Computed values

At the HSE level, Si5GeSn4 [I-4m2] (remark: without LO-TO splitting) shows a highest optical phonon frequency at Γ of 376 cm^-1.
According to MACE-MPA-0 (machine-learned potential), TiPdAl [P-62m] has a bulk elastic modulus of 129 GPa.
According to GGA-PBEsol, In4Al2As3P3 [P3m1] has a bulk elastic modulus of 66 GPa.
At the HSE12s level, Sn2CSi [P-6m2] shows a DOS within ~0.2 eV of E_F of 0.097 states/eV per atom.
At the PET-OMat-S (machine-learned potential) level, LiHSe [Cc] shows a lowest ω_opt(Γ) (< 0 if imaginary) of 65.88 cm^-1.
At the MGGAC level, Ga5NP4 [I-4] shows an orientationally averaged effective hole mass (harmonic average) of 0.355 m_0.
According to HSE03, HfZrZnIn [P4mm] has an elastic Debye temperature θ_D of 255.0 K.
At the PET-OMat-S (machine-learned potential) level, Ba2HfS2Se2 [I4/mmm] (remark: without LO-TO splitting) shows a highest optical phonon frequency at Γ of 324 cm^-1.
According to GGA-PBEsol, GaAlPSb [P-4m2] has a lowest ω_opt(Γ) (< 0 if imaginary) of 54.44 cm^-1, an average lattice thermal conductivity at 300 K of 19.76 W m-1 K-1, a lattice thermal conductivity κ_⊥ (normal to c) at 300 K of 22.74 W m-1 K-1, a lattice thermal conductivity κ_L along c at 300 K of 13.80 W m-1 K-1 and an orientation-averaged phonon thermal conductivity at 300 K for isotopically pure material of 20.23 W m-1 K-1.
According to HSE, SrMoF6 [R-3] has a magnetization M of 0.25 μB per atom.
At the GGA-PBEsol level, Sr5CaAg4Zn2 [C2/m] (at 2 GPa) (remark: without LO-TO splitting) shows a highest optical phonon frequency at Γ of 174 cm^-1.
According to rVV10, AlSiTe3 [C2/m] has a lowest ω_opt(Γ) (< 0 if imaginary) of 60.23 cm^-1.
At the SevenNet-l3i5 (machine-learned potential) level, K2NaLuF6 [I4/m] shows a volume per atom of 16.7 Å^3/atom.
At the r2SCANh level, BaMgAg2Te2F2 [P4mm] shows a calculated minimum direct energy gap of 1.270 eV.
According to PET-OMAD-S (machine-learned potential), InGa3P3Sb [R3m] has a stiffness matrix element C44 of 29.83 GPa, a Voigt-Reuss-Hill Poisson ratio ν_VRH of 0.283, a Vickers hardness predicted by an empirical model of 5.001 GPa, a polycrystalline longitudinal sound velocity of 4.786 km/s, a S-wave velocity of the polycrystalline material of 2.632 km/s and an elastic Debye temperature θ_D of 305.4 K.
According to HSE, BeCu2SiS4 [I-42m] (+2% biaxial strain in the (100) plane) has a calculated VBM–CBM gap of 2.73 eV.
At the HSE level, TaNb3B4 [Cm] (remark: without LO-TO splitting) shows a highest optical phonon frequency at Γ of 646 cm^-1.
According to GGA-PBEsol, SrPtWO6 [P312] has a calculated minimum direct energy gap of 1.921 eV.
At the GGA-PBEsol level, Cs2KRbAu4Se4 [Imm2] ([100] axis strained uniaxially by -1%) shows a volume per atom of 32.9 Å^3/atom.
At the r²SCAN level, KNCO [R3m] shows a volume per atom of 19.7 Å^3/atom.
At the PET-OMAD-S (machine-learned potential) level, chalcopyrite MgSiP2 shows an average lattice thermal conductivity at 300 K of 15.64 W m-1 K-1, a lattice thermal conductivity κ_⊥ (normal to c) at 300 K of 16.04 W m-1 K-1, a lattice thermal conductivity κ_L along c at 300 K of 14.86 W m-1 K-1 and an orientation-averaged phonon thermal conductivity at 300 K for isotopically pure material of 15.92 W m-1 K-1.
According to vdW-DF2, HfSSe [P3m1] (pressure: 4 GPa) has a volume per atom of 23.7 Å^3/atom.
At the rVV10 level, GaBi3SeTe5 [Pm] shows a lowest ω_opt(Γ) (< 0 if imaginary) of -32.23 cm^-1.
At the HSE12s level, Heusler ScCu2In [Fm-3m] ((001) biaxial strain, ε = +2%) shows a DOS within ~0.2 eV of E_F of 0.289 states/eV per atom, an average electron speed at the Fermi level of 7.275 10⁵ m/s, a strain energy of 4.390 meV atom⁻¹ and an average in-plane stress (tensile positive) of 2.168 GPa.